DFT results

Ru₂MnGa [P4/mmm, tetragonal] | r²SCAN | interband ε2 (3 eV) 21 | interband ε2 (5 eV) 8.2
Mg4In3 [I4/mmm] | r²SCAN | interband ε2 (0.5 eV) 116 | interband ε2 (0.75 eV) 67 | interband ε2 (1 eV) 51 | interband ε2 (1.25 eV) 62 | interband ε2 (1.5 eV) 40 | interband ε2 (2 eV) 18
ScZnAl₂ [P4/mmm, tetragonal] | r²SCAN | interband ε2 (0.5 eV) 22 | interband ε2 (0.75 eV) 22 | interband ε2 (1 eV) 21 | interband ε2 (1.25 eV) 21 | interband ε2 (1.5 eV) 20 | interband ε2 (2 eV) 28
ScMgPdPt [F4̄3m, cubic] | r²SCAN | interband ε2 (0.5 eV) 88 | interband ε2 (0.75 eV) 58 | interband ε2 (1 eV) 20 | interband ε2 (1.25 eV) 8.8 | interband ε2 (1.5 eV) 6.4 | interband ε2 (2 eV) 7.3
Mg₂Pd₃Ag [P4/mmm, tetragonal] | r²SCAN | interband ε2 (3 eV) 7.5 | interband ε2 (5 eV) 4.4
Ti2Ni9Pd [P4/mmm] | r²SCAN | interband ε2 (3 eV) 18 | interband ε2 (5 eV) 7.0
Sr2Ga3Al5 [Ibam] | r²SCAN | interband ε2 (3 eV) 21 | interband ε2 (5 eV) 4.3
TiNi₁₅Sn₄ [P4/mmm, tetragonal] | r²SCAN | interband ε2 (3 eV) 11 | interband ε2 (5 eV) 7.7
Ag₈AuF₆ [P3̄, trigonal] | r²SCAN | interband ε2 (3 eV) 2.9 | interband ε2 (5 eV) 3.3
Ag4SbTe4 [C2/m] | r²SCAN+rVV10 | interband ε2 (0.5 eV) 30 | interband ε2 (0.75 eV) 13 | interband ε2 (1 eV) 11 | interband ε2 (1.25 eV) 13 | interband ε2 (1.5 eV) 14 | interband ε2 (2 eV) 15
Mg₂ZnIn [Pmmm, orthorhombic] | r²SCAN | interband ε2 (0.5 eV) 56 | interband ε2 (0.75 eV) 21 | interband ε2 (1 eV) 14 | interband ε2 (1.25 eV) 26 | interband ε2 (1.5 eV) 18 | interband ε2 (2 eV) 25
Li₂In [Cmcm, orthorhombic] | r²SCAN | interband ε2 (0.5 eV) 17 | interband ε2 (0.75 eV) 13 | interband ε2 (1 eV) 11 | interband ε2 (1.25 eV) 12 | interband ε2 (1.5 eV) 11 | interband ε2 (2 eV) 14
Sr2Pt4In3Bi [P-4m2] | r²SCAN | interband ε2 (3 eV) 6.4 | interband ε2 (5 eV) 6.8
Zr₂CuAuGa₂ [P3m1, trigonal] | r²SCAN | interband ε2 (3 eV) 13 | interband ε2 (5 eV) 10
BaRhZn₂ [R3m, rhombohedral] | r²SCAN | interband ε2 (3 eV) 6.4 | interband ε2 (5 eV) 3.3
MoAs₄ [C2/c, monoclinic] | r²SCAN | interband ε2 (0.5 eV) 6.6 | interband ε2 (0.75 eV) 6.5 | interband ε2 (1 eV) 8.3 | interband ε2 (1.25 eV) 14 | interband ε2 (1.5 eV) 16 | interband ε2 (2 eV) 13